Simulation summary

1. a single Cu adatom at a B step (with a triangular microfacet) of Re(0001): transition-state theory on RPBE with r2SCAN+rVV10's prefactor (remark: the same calculation in r2SCAN+rVV10 missed its lab check on barriers) rate per path of descending the step by a hop (25 °C) 1.1e+08 s⁻¹, rate per path of descending the step by a hop (100 °C) 7.8e+08 s⁻¹, rate per path of descending the step by a hop (250 °C) 7.2e+09 s⁻¹, rate per path of descending the step by a hop (400 °C) 2.5e+10 s⁻¹
2. α-cristobalite SiO₂(101) surface with 4.9 single silanol groups per nm², band of the bend of OH bonded to Si (mixed with the C-C stretch of CH3 bonded to C; rock of CH3 bonded to C; 2 modes per cell) at the reacting site after the step O-SiMe3* + AlMe2(OiPr) → O-AlMe(OiPr)* + SiMe4 (earlier: SiMe3(NMe2) binds at O-H and loses NMe2 as HNMe2), 1.6 nm² per periodic cell: r2SCAN+rVV10 (remark: such values missed their lab check in r2SCAN+rVV10; the product may have lower forms) harmonic wavenumber (intensity-weighted mean) 1155 cm-1, harmonic wavenumber with D in place of H 880 cm-1
3. the gas-phase oxidative addition RhCl(PF3) + H2S → RhH(SH)Cl(PF3): transition-state theory with Eckart tunneling on PBE0-D3(BJ)//ωB97X-D3(BJ) (remark: the same calculation in ωB97M-V missed its lab check on rates; in ωB97M-V at 300 °C it's limited by collisions, so only an upper bound; part of the path wasn't followed, so the barrier may be higher; needs a change of spin, so may be far slower; another path, which needs no crossing of spins, may set the rate; overstated, as the saddle lies below the reactants; may be far slower at low pressure) log10 of the rate constant in cm³ molecule⁻¹ s⁻¹ (100 °C, singlet path, high-pressure limit) -9.4, log10 of the rate constant in cm³ molecule⁻¹ s⁻¹ (200 °C, singlet path, high-pressure limit) -9.3, log10 of the rate constant in cm³ molecule⁻¹ s⁻¹ (300 °C, singlet path, high-pressure limit) -9.3, log10 of the rate constant in cm³ molecule⁻¹ s⁻¹ (400 °C, singlet path, high-pressure limit) -9.3
4. rearranged form of bare β-Ga2O3(010), then modified (O replaced by 2 Cl: 2.9 per nm²), recoil ejection of Cl from the surface, kick along the outward normal to the Cl atom, which has 1 Cl-Ga bond to the surface and is outermost, 1.37 nm² cell at 0 K: r2SCAN+rVV10 on r2SCAN geometries (remark: not checked against measurements) frozen-atom removal energy (to take neutral Cl far away with every atom frozen) 4.17 eV
5. a Ga vacancy near the interface of pseudomorphic Al0.25Ga0.75N on GaN(0001), 4.2 Å into the Al0.25Ga0.75N from interface 1, the Ga face, (0001), of GaN against Al0.25Ga0.75N: HSE06 (remark: one site in one model; the defect moves or rebonds away from this site; this method missed its lab check) transition level above valence band of GaN (+4/+3) 0.07 eV, transition level above valence band of GaN (+3/0) 0.81 eV
6. bixbyite In2O3 in Ia-3, Ga on In's site next to a vacancy of In, in its lowest form at each charge: DD-r2SCAN (remark: the supercell may bias an open shell's anisotropy; not checked against measurements) lowest principal value of the elastic dipole (positive if it expands the crystal) (charge 0) -11.0 eV, middle principal value of the elastic dipole (positive if it expands the crystal) (charge 0) -6.5 eV, highest principal value of the elastic dipole (positive if it expands the crystal) (charge 0) -3.0 eV
7. ZB indium phosphide, In self-interstitial, net magnetization 1 μB (q = +2), 0 μB (q = +1): DD-r2SCAN mass-weighted displacement ΔQ between the charge states (+2/+1) 1.65 amu^½ Å, largest displacement of an atom between the charge states (+2/+1) 0.08 Å
8. Pca2_1 Hf₀.₅Zr₀.₅O₂(001) ferroelectric capacitor with RuAl(110) top and bottom electrodes in short circuit, thickness 8 cation planes, ordered alloy, CsCl-structured RuAl at the film's in-plane lattice, abrupt single-domain model, polarization from the cubic fluorite reference, 1/2 N per outermost cation added at the top interface, P pointing down, away from the top interface: PBEsol on r2SCAN+rVV10 geometries (remark: not checked against measurements) shift of the top interface's electron barrier from the stoichiometric interface's 0.13 eV
9. bare (111)-oriented Al, band of the antisymmetric Mo-F stretch of F bonded to Al and Mo (mixed with the motion of the slab's own bonds; 2 modes per cell) at the reacting site after the step MoF6 → MoF5* + F*, 1.1 nm² per periodic cell: r2SCAN+rVV10 (remark: such values missed their lab check in r2SCAN+rVV10; the product may have lower forms; less sure, as it couples to atoms that were held) harmonic wavenumber (intensity-weighted mean) 347 cm-1
10. tungsten in Pm3̄n, vacancy-assisted Sb migration, substitutional on the W site, paired with V_W: optB86b-vdW on r2SCAN geometries (remark: not checked against measurements) migration barrier (in all three dimensions) 3.46 eV, top of the highest hop in which the guest moves (above the lowest guest-vacancy pair) 1.33 eV, solute-vacancy binding energy (positive if they attract) 1.19 eV
11. wurtzite AlN in P63mc, Si on Al's site next to a vacancy of N, charge -3, spin 1/2, about Cs symmetry, nucleus: Al with 3 N at 1.91 to 1.93 Å and 1 Si at 2.33 Å, 2.33 Å from the atom with the most spin, mean of 2 alike: PBEsol on HSE06 geometries (remark: the isotropic part lacks core polarization) isotropic ²⁷Al hyperfine coupling a 88.8 MHz, axial ²⁷Al hyperfine coupling b (A∥ = a + 2b) 8.04 MHz
12. Al(CH₃)₂ on iodine-covered, Al-terminated θ-CuAl₂(001) (I coverage 6.8 nm⁻²), slab cell with a surface area of 1.46 nm²: optB88-vdW//rev-vdW-DF2 (remark: the same calculation in rev-vdW-DF2 missed its lab check on clean surfaces) formation energy (against Al(s), CH4(g) and H2(g)) 0.22 eV
13. acid hydrolysis of the Si-C bond of SiF₃-CH₂Cl by H₃O⁺ in water (cluster model of an as-deposited or plasma-treated low-k film), extra explicit waters: 3, etchant: 1 M, mechanism: associative: r2SCAN-D4/SMD//B3LYP-D4 (remark: this method missed its lab check; probably too high, as the hydronium must stay beside the bond) Gibbs energy barrier at 25 °C (largest rise from the reactants or any minimum reached first) 159.1 kJ/mol, log10 of the Eyring rate per bond in s⁻¹ (25 °C, 1 mol/L of etchant) -15.1
14. amorphous In-Ga-O with In:Ga = 1:2, O atom (bonded to 3 Ga; 2.77 Å from the defect) at an O vacancy (charge 0; the missing O was bonded to 3 Ga; nearest metals Ga at 1.4 Å, Ga at 1.6 Å, Ga at 2.3 Å, In at 3.2 Å and In at 3.7 Å): LAK on r2SCAN geometries (remark: such values missed their lab check; a learned potential made the glass; includes a lasting rearrangement of the glass) quadrupole coupling C_Q of ¹⁷O 5.99 MHz
15. indium gallium zinc oxide in R3m, Nb-for-Zn substitution, modeled as ordered, charge state q = +3: r2SCAN + T-matrix (remark: not checked against measurements; the defect's scattering is probably a little low; a charged defect's resonance can depend on the cell's size; the real, disordered material conducts heat much less well) lowest resonant phonon-scattering frequency (sharp or broad, from the scattering phase shifts) 1.8 THz
16. silver in Fm3̄m, Te substituting for Ag at the (111) coherent twin boundary: r2SCAN (VASP) (remark: not checked against measurements) segregation energy (on the site nearest the fault plane, negative if bound) -0.031 eV
17. O interstitial near the amorphous SiO₂/amorphous InGaZnO₄ interface, d = 4.7 Å from interface 1 (a-InGaZnO₄ side), Ga_1In_1O_1 neighbour shell at q = +2, Ga_2In_2 at q = -2: HISS (remark: one site in one model; a metastable level in HSE06; includes a wider rearrangement of the stack; not converged with the cell's size; the same calculation in HSE06 missed its lab check) transition level above valence band of amorphous InGaZnO4 (-1/-2) 1.78 eV
18. surface obtained by adding 0.8 HCl units per nm² to clean Ge(100) with p(2×2) dimer buckling, recoil ejection of Cl from the surface, PKA: outermost Cl with 1 Cl–Ge bond to the surface, E_PKA = 4.011 eV, direction: outward normal, cell: 1.28 nm², temperature: 0 K, one trajectory: r2SCAN molecular dynamics greatest force pulling the Cl back 2.10 eV/Å, rise of the Cl at the greatest force 0.58 Å, angle of its flight from the normal (as the Cl comes clear) 16 degrees, kinetic energy of its lateral motion (as the Cl comes clear) 0.05 eV, kinetic energy of the slab (as the Cl comes clear) 0.12 eV, largest displacement in the slab (as the Cl comes clear) 0.37 Å
19. Ga on Ti's site in amorphous Ti47N33O20, mean over sites: RPBE on r2SCAN geometries (remark: not checked against measurements; a learned potential made the glass) substitution energy (against bulk Ga and bulk Ti) 3.69 eV
20. Si₀.₅Ge₀.₅(100) p(2×2) buckled-dimer surface with 3.3 O atoms nm⁻² adsorbed on the initially clean surface, reaction O(g) → O(surface), 1.23 nm² slab cell: HSE06//r2SCAN+rVV10 (remark: r2SCAN+rVV10 missed its lab check on metals; a rebuilt layer, which a real surface needn't reach; one random arrangement of the alloy) mean reaction energy (from zero up to this coverage) -6.52 eV
21. substitutional N on an O site near the amorphous Al₂O₃/amorphous InGa₃Zn₂O₈ interface, 5.2 Å from interface 1 in a-Al₂O₃, coordinated by 4 Al: HSE06 (remark: one site in one model; not converged with the cell's size; this method missed its lab check) effective correlation energy U (charge 0) 0.44 eV
22. α-alumina in R3̄c, Ge-for-Al substitution neighboring a Si-for-Al substitution, charge -1, spin 1/2, about C3 symmetry, nucleus: Ge with 3 O at 2.04 Å, part of the defect and with the most spin: r2SCAN on HSE06 geometries (remark: this charge is never the stable one; the isotropic part lacks core polarization) isotropic ⁷³Ge hyperfine coupling a 49.3 MHz, axial ⁷³Ge hyperfine coupling b (A∥ = a + 2b) -45.3 MHz
23. orthorhombic antimony trisulfide, F-for-S substitution, 4c Wyckoff site, 3 Sb neighbors, mean distance 2.75 Å: HSE06 (remark: this method missed its lab check) transition level above valence band (+1/-1) 1.45 eV, transition level below conduction band (+1/-1) 0.39 eV
24. amorphous HfO₂/monolayer WSe₂ stack, O atom (bonded to 3 Hf at 1.98 to 2.15 Å; 5.1 Å from the defect's centre; 3.3 Å into the amorphous HfO2 from the interface) at a Se vacancy with added 2 F (charge 0; 1.3 Å into the monolayer WSe2 from the interface) in a stack: HSE06 on HSE06+D3(BJ) geometries (remark: one small model of the interface) intrinsic-atomic-orbital (IAO) charge of O (ground state) -0.78 e
25. nickel in Fm3̄m, freestanding NW (wire axis ∥ [100], D = 0.48 nm), 6-atom repeat unit, axial transport at 300 K: r2SCAN on rescaled PBEsol geometries (remark: not checked against measurements) ballistic conductance 3.00 G₀, ballistic conductance per cross-sectional area 1.28 ×10¹⁵ S/m², ratio to the bulk's ballistic conductance per area 0.762, ratio to the bulk's conductivity (at the same constant relaxation time) 1.20, share of the ballistic conductance in the majority spin channel 50 %
26. aqueous half-reaction [TeOF4(OH)]⁻ + 2 H⁺ + 2 e⁻ ⇌ [TeF4(OH)]⁻ + H2O: r2SCAN-D4/SMD//B3LYP-D4 with no outer waters (remark: the same calculation in ωB97M-V/SMD missed its lab check; the method's mean absolute error on like measurements is 0.26 V) standard reduction potential vs SHE 1.13 V
27. gaseous Rh(OAc), name: (acetato)rhodium: binary-encounter-Bethe (BEB) theory on G0W0 levels//ωB97X-D3(BJ) (remark: not checked against measurements) electron-impact ionization rate coefficient (Maxwellian electrons, kT = 2 eV) 6e-16 m³/s, electron-impact ionization rate coefficient (Maxwellian electrons, kT = 3 eV) 4.2e-15 m³/s, electron-impact ionization rate coefficient (Maxwellian electrons, kT = 5 eV) 2.4e-14 m³/s, electron-impact ionization rate coefficient (Maxwellian electrons, kT = 10 eV) 1.1e-13 m³/s
28. nickel monosilicide in Pnma, free-standing (100) slab, 1.28 nm thick,, 20-atomic-layer slab, Si-terminated on both sides, unrelaxed spacing of 0.87 Å to the subsurface Ni layer, ordered Cl adlayer of 5.4 atoms/nm² on the top surface: r2SCAN density of states at the Fermi level (per atom of the conductor) 0.376 states/(eV atom)
29. amorphous phase of In-Ga-Zn-O with 4:1:1 cation stoichiometry, In atom (with a share of the trapped electrons; neighbours O at 2.16, 2.18, 2.19 and 2.27 Å; nearest metal In at 2.83 Å; 2.3 Å from the defect) at an O vacancy holding one H (charge -1; as H on metal; the missing O was bonded to 3 In and 1 Zn; nearest metals In at 1.9 Å, Zn at 2.2 Å, In at 2.3 Å, In at 2.5 Å and Ga at 3.2 Å): LAK on r2SCAN geometries (remark: such values missed their lab check, which had only other elements; a learned potential made the glass; it may ionize in a larger cell; metals trap two of the electrons, and in HSE06 such forms are almost never as stable as charge +1) quadrupole coupling C_Q of ¹¹⁵In -269 MHz, field-gradient asymmetry η 0.76
30. Au adatom on Au(111), 3% biaxial tension: transition-state theory on r2SCAN+rVV10 (remark: not checked against measurements; only a scale, as the barrier is under 3 kT) rate per path of hopping in the easiest direction (400 °C) 8.6e+10 s⁻¹
31. ruthenium (101̄0) surface, bare before adsorption, with 4.4 × 10¹⁴ F atoms/cm² adsorbed, 0.92 nm² slab cell: RPBE//r2SCAN+rVV10 (remark: its electronic state is in doubt; r2SCAN+rVV10 missed its lab check on level shifts; r2SCAN+rVV10's magnetism here may be an artefact) work function 5.75 eV, change in work function from the unmodified surface 1.18 eV
32. O interstitial near the amorphous HfO₂/amorphous In₃GaZn₂O₈ interface, site 1.0 Å deep on the a-HfO₂ side of interface 1, coordination 2 Hf + 1 O + 1 Zn for q = +2, 1 Hf + 1 In + 1 Zn for q = -2: HSE06 (remark: one site in one model; this method missed its lab check) isotropic O-17 hyperfine coupling of the atom with the most spin (charge state +1) -52.8 MHz